Q: What does r2SCAN+rVV10 give for Mg(BC4N4)2·2H2O (No. 122)?
A: The distance between the nearest oxygen and hydrogen atoms is 0.98 angstrom, the distance between the nearest carbon and nitrogen atoms is 1.15 angstrom, the distance between the nearest boron and carbon atoms is 1.58 angstrom and the distance between the nearest magnesium and oxygen atoms is 2.02 angstrom.

Q: What does r²SCAN give for ScZrPd2Zn2 (No. 164)?
A: The distance between the nearest palladium and zinc atoms is 2.55 angstrom, the distance between the nearest scandium and zinc atoms is 2.95 angstrom and the distance between the nearest zirconium and palladium atoms is 2.96 angstrom.

Q: What does r²SCAN give for Sc3Pd2Ga4 (No. 12)?
A: The distance between the nearest palladium and gallium atoms is 2.53 angstrom and the distance between the nearest scandium and gallium atoms is 2.80 angstrom.

Task: estimate the r²SCAN result for Sr2Ni2Rh (No. 71).
Answer: nearest-neighbour Ni–Ni distance 2.43 angstrom, distance between the nearest nickel and rhodium atoms 2.50 angstrom and distance between the nearest strontium and rhodium atoms 3.10 angstrom

Q: What does r²SCAN give for Mg5Rh6P (No. 71)?
A: The distance between the nearest rhodium and phosphorus atoms is 2.46 angstrom and the distance between the nearest magnesium and rhodium atoms is 2.58 angstrom.

Task: estimate the r²SCAN result for CaMgAg4Ga2 (R-3m).
Answer: distance between the nearest magnesium and silver atoms 2.63 angstrom, distance between the nearest silver and gallium atoms 2.71 angstrom and distance between the nearest calcium and silver atoms 3.05 angstrom

Task: estimate the r²SCAN result for Y2Hf4In3N3 (No. 15).
Answer: distance between the nearest hafnium and nitrogen atoms 2.22 angstrom, distance between the nearest yttrium and nitrogen atoms 2.46 angstrom and nearest-neighbour In–In distance 3.02 angstrom

Task: estimate the r²SCAN result for HoNiSb (F-43m).
Answer: distance between the nearest holmium and nickel atoms 2.72 angstrom and distance between the nearest nickel and antimony atoms 2.72 angstrom

Task: estimate the r²SCAN result for ZrCuInGa (No. 47).
Answer: distance between the nearest copper and indium atoms 2.86 angstrom and distance between the nearest zirconium and gallium atoms 2.86 angstrom

Task: estimate the r2SCAN+rVV10 result for RbCdPuSe3 (No. 63).
Answer: distance between the nearest cadmium and selenium atoms 2.60 angstrom, distance between the nearest plutonium and selenium atoms 2.95 angstrom and distance between the nearest rubidium and selenium atoms 3.43 angstrom

Q: What does r²SCAN give for Al3Pu(BO3)4 (C2)?
A: The distance between the nearest boron and oxygen atoms is 1.36 angstrom, the distance between the nearest aluminum and oxygen atoms is 1.84 angstrom and the distance between the nearest plutonium and oxygen atoms is 2.36 angstrom.

Task: estimate the r2SCAN+U result for K4CuNi3F12 (I4/mmm).
Answer: distance between the nearest copper and fluorine atoms 1.96 angstrom, distance between the nearest nickel and fluorine atoms 1.96 angstrom and distance between the nearest potassium and fluorine atoms 2.81 angstrom

Task: estimate the r2SCAN+rVV10 result for Sr2ZnBi2 (Ibam).
Answer: distance between the nearest zinc and bismuth atoms 2.82 angstrom and distance between the nearest strontium and zinc atoms 3.26 angstrom

Task: estimate the r2SCAN+rVV10 result for C17H14BrNO4 (No. 2).
Answer: distance between the nearest carbon and bromine atoms 1.91 angstrom

Task: estimate the r²SCAN result for K2Li4SbAs (No. 25).
Answer: nearest-neighbour Li–Li distance 2.57 angstrom, distance between the nearest lithium and arsenic atoms 2.59 angstrom, distance between the nearest lithium and antimony atoms 2.76 angstrom and distance between the nearest potassium and lithium atoms 3.40 angstrom

Q: What does r2SCAN+rVV10 give for Tl2Zr(BO3)2 (No. 166)?
A: The distance between the nearest boron and oxygen atoms is 1.37 angstrom, the distance between the nearest zirconium and oxygen atoms is 2.09 angstrom and the distance between the nearest thallium and oxygen atoms is 2.87 angstrom.

Q: What does r2SCAN+U give for Ca2FeIrO6 (No. 12)?
A: The distance between the nearest iridium and oxygen atoms is 1.96 angstrom, the distance between the nearest iron and oxygen atoms is 1.99 angstrom and the distance between the nearest calcium and oxygen atoms is 2.31 angstrom.

Q: What does r²SCAN give for Zr2RuIr3Si4 (No. 115)?
A: The distance between the nearest iridium and silicon atoms is 2.30 angstrom, the distance between the nearest ruthenium and silicon atoms is 2.37 angstrom and the distance between the nearest zirconium and iridium atoms is 3.09 angstrom.

Q: What does r²SCAN give for MgRhOsO6 (P42nm)?
A: The distance between the nearest osmium and oxygen atoms is 1.89 angstrom, the distance between the nearest rhodium and oxygen atoms is 1.97 angstrom and the distance between the nearest magnesium and oxygen atoms is 2.03 angstrom.

Task: estimate the r²SCAN result for TaVSb4 (No. 8).
Answer: distance between the nearest vanadium and antimony atoms 2.74 angstrom, nearest-neighbour Sb–Sb distance 2.80 angstrom and distance between the nearest tantalum and antimony atoms 2.84 angstrom

Q: What does r2SCAN+rVV10 give for KNaIn2Br6 (R3)?
A: The distance between the nearest indium and bromine atoms is 2.68 angstrom, the distance between the nearest sodium and bromine atoms is 3.01 angstrom and the distance between the nearest potassium and bromine atoms is 3.18 angstrom.

Q: What does r²SCAN give for K2AgCl2F2 (No. 64)?
A: The distance between the nearest silver and fluorine atoms is 2.11 angstrom, the distance between the nearest silver and chlorine atoms is 2.48 angstrom and the distance between the nearest potassium and fluorine atoms is 2.78 angstrom.

Q: What does r²SCAN give for LaMgCu (No. 51)?
A: The nearest-neighbour Cu–Cu distance is 2.61 angstrom, the distance between the nearest magnesium and copper atoms is 2.72 angstrom and the distance between the nearest lanthanum and copper atoms is 3.04 angstrom.

Q: What does r²SCAN give for Mg8IrPt2 (No. 12)?
A: The distance between the nearest magnesium and iridium atoms is 2.66 angstrom and the distance between the nearest magnesium and platinum atoms is 2.69 angstrom.

Q: What does r2SCAN+U give for Fe2Mo3O12 (No. 60)?
A: The distance between the nearest molybdenum and oxygen atoms is 1.76 angstrom and the distance between the nearest iron and oxygen atoms is 1.97 angstrom.

Task: estimate the r²SCAN result for Hf4N3 (No. 139).
Answer: distance between the nearest hafnium and nitrogen atoms 2.18 angstrom

Q: What does r2SCAN+rVV10 give for CsNaReS4 (No. 11)?
A: The distance between the nearest rhenium and sulfur atoms is 2.16 angstrom, the distance between the nearest sodium and sulfur atoms is 2.83 angstrom and the distance between the nearest cesium and sulfur atoms is 3.39 angstrom.

Task: estimate the r²SCAN result for ScPdZn11 (C2/m).
Answer: distance between the nearest palladium and zinc atoms 2.53 angstrom, nearest-neighbour Zn–Zn distance 2.53 angstrom and distance between the nearest scandium and zinc atoms 3.06 angstrom

Task: estimate the r2SCAN+rVV10 result for C3H10Br3HgN (No. 14).
Answer: distance between the nearest nitrogen and hydrogen atoms 1.03 angstrom, distance between the nearest hydrogen and carbon atoms 1.09 angstrom and distance between the nearest mercury and bromine atoms 2.57 angstrom

Q: What does r²SCAN give for YWN3 (No. 12)?
A: The distance between the nearest tungsten and nitrogen atoms is 1.80 angstrom and the distance between the nearest yttrium and nitrogen atoms is 2.35 angstrom.

Q: What does r²SCAN give for YSc2AlO (No. 123)?
A: The distance between the nearest scandium and oxygen atoms is 2.20 angstrom, the distance between the nearest yttrium and oxygen atoms is 2.34 angstrom and the distance between the nearest yttrium and aluminum atoms is 3.12 angstrom.

Task: estimate the r²SCAN result for WCo2Rh (No. 40).
Answer: distance between the nearest tungsten and cobalt atoms 2.53 angstrom, distance between the nearest tungsten and rhodium atoms 2.55 angstrom and distance between the nearest cobalt and rhodium atoms 2.56 angstrom